DFT results

- amorphous Si4O5N2, N vacancy: HSE06 (remark: this method missed its lab check in oxides; a learned potential made the glass; HSE06 spreads holes too much in silica; only 2 of 6 sites gave a value) standard deviation over sites of the vertical charge transition level above the VBM, charge +1 to 0 0.97 eV
- amorphous Al$_{2}$O$_{3}$, Ir$_{Al}$: HSE06 (remark: this method missed its lab check; a learned potential made the glass) standard deviation over sites of the vertical charge transition level above the VBM, charge +2 to +1 0.56 eV, standard deviation over sites of the vertical charge transition level above the VBM, charge +1 to 0 0.27 eV, standard deviation over sites of the vertical charge transition level above the VBM, charge 0 to +1 0.24 eV, standard deviation over sites of the vertical charge transition level above the VBM, charge -1 to 0 0.16 eV, standard deviation over sites of the vertical charge transition level above the VBM, charge -2 to -1 0.33 eV
- amorphous HfO$_{2}$, Nb$_{Hf}$: HSE06 (remark: this method missed its lab check; a learned potential made the glass) standard deviation over sites of the vertical charge transition level above the VBM, charge +1 to 0 0.25 eV, standard deviation over sites of the vertical charge transition level above the VBM, charge 0 to +1 0.17 eV, standard deviation over sites of the vertical charge transition level above the VBM, charge 0 to -1 0.15 eV, standard deviation over sites of the vertical charge transition level above the VBM, charge -1 to 0 0.15 eV
- hydrogenated amorphous silicon, with 10% H, electrons trapped by the film itself: HSE06 (remark: this method missed its lab check in oxides; a learned potential made the glass) standard deviation over sites of the vertical charge transition level above the VBM, charge -1 to 0 0.49 eV
- amorphous TiO$_{2}$, Ba$_{Ti}$: HSE06 (remark: this method missed its lab check; a learned potential made the glass; only 3 of 6 sites gave a value) standard deviation over sites of the vertical charge transition level above the VBM, charge -2 to -1 0.04 eV
- amorphous La$_{2}$Si$_{2}$O$_{7}$, Gd$_{La}$: HSE06 (remark: this method missed its lab check; a learned potential made the glass) standard deviation over sites of the vertical charge transition level above the VBM, charge +1 to 0 0.74 eV
- amorphous La$_{2}$O$_{3}$, Mn$_{La}$: HSE06 (remark: this method missed its lab check; a learned potential made the glass) standard deviation over sites of the vertical charge transition level above the VBM, charge +2 to +1 0.63 eV, standard deviation over sites of the vertical charge transition level above the VBM, charge +1 to 0 0.37 eV, standard deviation over sites of the vertical charge transition level above the VBM, charge 0 to -1 0.21 eV, standard deviation over sites of the vertical charge transition level above the VBM, charge -1 to 0 0.28 eV
- amorphous SrTiO$_{3}$, holes trapped by the film itself: HSE06 (remark: this method missed its lab check; a learned potential made the glass) standard deviation over sites of the vertical charge transition level above the VBM, charge +1 to 0 0.37 eV
- amorphous ZrO$_{2}$, Pd$_{Zr}$: HSE06 (remark: this method missed its lab check; a learned potential made the glass) standard deviation over sites of the vertical charge transition level above the VBM, charge -4 to -3 0.58 eV
- amorphous Ga$_{2}$O$_{3}$, Ti$_{Ga}$: HSE06 (remark: this method missed its lab check; a learned potential made the glass) standard deviation over sites of the vertical charge transition level above the VBM, charge 0 to +1 0.26 eV
- amorphous La$_{2}$Hf$_{2}$O$_{7}$, electrons trapped by the film itself: HSE06 (remark: this method missed its lab check; a learned potential made the glass; only 3 of 6 sites gave a value; often inside a band) standard deviation over sites of the vertical charge transition level above the VBM, charge -1 to -2 0.15 eV
- amorphous SiO2, interstitial Zn: HSE06 (remark: this method missed its lab check; a learned potential made the glass; HSE06 spreads holes too much in silica) standard deviation over sites of the vertical charge transition level above the VBM, charge +2 to +1 0.46 eV, standard deviation over sites of the vertical charge transition level above the VBM, charge +1 to +2 0.31 eV, standard deviation over sites of the vertical charge transition level above the VBM, charge +1 to 0 0.20 eV, standard deviation over sites of the vertical charge transition level above the VBM, charge 0 to +1 0.36 eV